Calculated properties

We ran PBE+D3 on Ag2WO4 (Pnn2) and found that its formation enthalpy is -1.23 eV atom⁻¹. As measured, Ag2WO4 (phase not stated) has a formation enthalpy of -221.2 kcal/mol (298 K). We ran r2SCAN meta-GGA on trigonal AgTlSe₂ (P-31m, no. 162) and found that its formation enthalpy is 0.04 eV atom⁻¹. When reedmergnerite (NaSi₃BO₈) is calculated with B3LYP, the formation enthalpy is -2.86 eV atom⁻¹. When orthorhombic Fe₄O₅ (Cmcm, no. 63) is calculated with HSE06 hybrid DFT, the formation enthalpy is -1.60 eV atom⁻¹. When tetragonal AgLaSb₂ (P4/nmm, no. 129) is calculated with revPBE, the formation enthalpy is -0.73 eV atom⁻¹. We ran vdW-DF3-opt2 on tetragonal Tl₆SI₄ (P4/mnc, no. 128) and found that its formation enthalpy is -0.57 eV atom⁻¹. In experiments on Tl6SI4 (P4/mnc), the formation enthalpy is -595.1 kJ/mol (298 K, EMF). When beryllonite (sodium beryllium phosphate) is calculated with DFT (PBEsol), the formation enthalpy is -2.52 eV atom⁻¹. We ran DFT (PBE) on monoclinic Ta₂Rb₃AsS₁₁ (Cc, no. 9) and found that its formation enthalpy is -0.85 eV atom⁻¹. When vysotskite (palladium monosulfide) (P4₂/m, no. 84) is calculated with B3LYP, the formation enthalpy is -0.49 eV atom⁻¹. As measured, it has a formation enthalpy of -75 kJ/mol. When orthorhombic chromium dichloride (Pnnm, no. 58) is calculated with r2SCAN meta-GGA, the formation enthalpy is -1.40 eV atom⁻¹. Measurements on it find a formation enthalpy of -395.4 kJ/mol, or -1.366 eV/atom (orthorhombic, 298 K). We ran RPA on C14 Laves phase Fe₂Ta (r2SCAN-optimized structure) and found that its formation enthalpy is -0.15 eV atom⁻¹. Experiment gives it a formation enthalpy of -57.8 kJ/mol. When SiI4 (Pa-3) is calculated with rVV10, the formation enthalpy is -0.29 eV atom⁻¹. When it is measured, the formation enthalpy is -189.5 kJ/mol (298 K). We ran HSE06+D3 on trigonal magnesium dibromide (P-3m1, no. 164) and found that its formation enthalpy is -1.67 eV atom⁻¹. When it is measured, the formation enthalpy is -524.3 kJ/mol, or -1.811 eV/atom (hexagonal, 298 K). We ran DFT (PBE) on pyrite-type osmium(IV) sulfide and found that its formation enthalpy is -0.36 eV atom⁻¹. When OsS2 (Pa-3) is measured, the formation enthalpy is -146.9 kJ/mol, or -0.5075 eV/atom (cubic, 298 K). When wurtzite magnesium telluride is calculated with PBE+D3, the formation enthalpy is -0.81 eV atom⁻¹. Measurements on it find a formation enthalpy of -209.3 kJ/mol (wurtzite, 298 K). When alpha-Cd3P2 (P42/nmc) is calculated with revPBE, the formation enthalpy is -0.09 eV atom⁻¹. When it is measured, the formation enthalpy is -100.9 kJ/mol (298 K).